Within vdW-DF, a neutral O interstitial in Mg5Zn2In [Fmmm] (32-atom cell) is found to have a density of states within about 0.4 eV of the Fermi level of 0.362 states/eV per atom. An isolated sheet of ordered HfS1.4Se0.6 [#8] (1 layer) was studied in r²SCAN+D3(BJ), where its ionization energy equals 6.28 eV. Within HSE06 hybrid DFT, the (11-20) surface of ordered In0.6Al0.4Sb [#160] (4.5 Å film) is found to have a surface energy of 0.39 J/m2. Sr6Y3CdAg5 [Pmc21] (middle pair) was studied in r²SCAN+D3(BJ)-ATM, where its density of states within about 0.4 eV of the Fermi level equals 0.864 states/eV per atom. Within HISS, LuGaB2O5N [#1] (middle pair) (remark: doubtful: it includes the strain energy of another functional's geometry) is found to have an interaction energy of the pair (negative for attraction) of 0.030 eV. Within r2SCAN meta-GGA, ScCuAg4 [#160] is found to have a density of 8.581 g/cm³, a mean distance to the nearest neighbour of 2.723 Å, a lattice constant a of 5.419 Å, a lattice constant c of 12.33 Å, a mean distance from Cu to its 6 nearest neighbours of 2.582 Å and a mean distance from Ag to its 6 nearest neighbours of 2.764 Å. TiCu2Ag2Al [#38] was studied in DFT-LDA (remark: doubtful: it includes the strain energy of another functional's geometry), where its formation energy equals -0.12 eV/atom. The (11-20) surface of Sc2Au4ZnGa [#166] (6.9 Å film) was studied in HSE06 hybrid DFT (remark: doubtful), where its density of states within about 0.2 eV of the Fermi level equals 0.370 states/eV per atom. Within DFT-LDA, the (010) surface of Cu2HgGeSSe3 [Cm] (12.1 Å film) is found to have a computed band gap of 0.30 eV. Within HSE06 hybrid DFT, the (010) surface of NaSO2Br [#11] (11.0 Å film) is found to have a computed band gap of 2.44 eV. Within HSE06 hybrid DFT, Zn3AsPO8 [P1] (remark: doubtful: it includes the strain energy of another functional's geometry) is found to have an energy of mixing from Zn3P2O8 and Zn3As2O8 in the P-1 structure of 0.433 meV/atom. Y4Pd2Ag [#166] was studied in HISS, where its density of states within about 0.2 eV of the Fermi level equals 0.555 states/eV per atom. Within r²SCAN+rVV10, a sheet of CrPS4 [C2/m] (2 layers) is found to have an electron affinity of 4.76 eV. Nitrogen substituting for sulfur in a sheet of tantalum disulphide (4.17% N) was studied in r2SCAN meta-GGA, where its height between the outermost atoms equals 3.209 Å, its mean distance from the doped site to its 3 nearest neighbours equals 2.000 Å and its change in area per atom equals 0.085 %. The (100) surface of BaSrW2O8 [#119] (3.9 Å film) was studied in HISS+SOC, where its ionization energy equals 8.83 eV. Germanium substituting for tin (site 2 of 2) in Ti2Sn3Se10 [#2] (1 in 6) was studied in HSE06+D3(BJ), where its density of states within about 0.4 eV of the Fermi level equals 0.268 states/eV per atom. A (110)-cut slab of YZr2Ga (about 8 Å thick (on the ordered crystal's own axes), with Hf for the outermost Zr) was studied in MS-PBEl, where its computed band gap equals 0.00 eV. V4Al5 [#139] was studied in DFT (PBEsol), where its elastic constant C33 equals 190.8 GPa, its elastic constant C44 equals 68.57 GPa, its Poisson's ratio (Hill average) equals 0.303, its longitudinal speed of sound in a polycrystal equals 7.163 km/s, its transverse speed of sound in a polycrystal equals 3.805 km/s and its elastic Debye temperature equals 524.0 K. The (001) surface of Rb2SrSnTe4 [I-42m] (11.9 Å film) was studied in DFT-LDA, where its ionization energy equals 5.19 eV. Within r2SCAN meta-GGA, the (101) surface of Ti5TaIn4 [#123] (11.7 Å film) is found to have a computed band gap of 0.00 eV. The (11-20) surface of AgCu3 [#166] (4.0 Å film) was studied in r2SCAN meta-GGA, where its work function equals 4.29 eV. Titanium substituting for zirconium in ZrTa3Nb4 [#123] (1 in 4) was studied in DFT (PBEsol), where its density of states within about 0.4 eV of the Fermi level equals 1.461 states/eV per atom. Within HSE06 hybrid DFT, Lu4Te3S2O2 [C2] is found to have a refractive index at 193 nm of 2.279 and an extinction coefficient at 193 nm of 1.755. Within r2SCAN meta-GGA, Sc6Co3As2P [C2] is found to have a density of states within about 0.4 eV of the Fermi level of 0.675 states/eV per atom, a shear modulus (Hill average) of 59.97 GPa, a Young's modulus (Hill average) of 152.7 GPa, an energy of mixing from Sc2CoAs and Sc2CoP in the Amm2 structure of 2.459 meV/atom, a Poisson's ratio (Hill average) of 0.273 and a longitudinal speed of sound in a polycrystal of 6.141 km/s.